Calculated properties

crystal & space group & case & method & remark & result \\
\hline
Nb2 O6 Zr1 & Immm & -2.25% biaxial strain in the (001) plane & DFT (PBE) & doubtful & energy relative to the unstrained structure 13.11 meV/atom \\
In4CN3 & Pm-3m & on the lattice of Zr4CN3 & DFT (PBEsol) & - & D(E) averaged from about 0.2 eV below to about 0.2 eV above E$_{F}$ 0.297 states/eV per atom; Hill shear modulus 112.6 GPa; E$_{Hill}$ 289.2 GPa; elastic stiffness c11 377.9 GPa; elastic stiffness c12 145.7 GPa; elastic stiffness c44 110.4 GPa \\
C2 Hf1 Ta1 & P4/mmm & - & AM05 & - & bulk modulus 302 GPa \\
CsCl-type PdLi & Pm$\bar{3}$m & -1% biaxial strain in the (001) plane & DFT (PBEsol) & without LO-TO splitting & top zone-centre optical mode 406 1/cm \\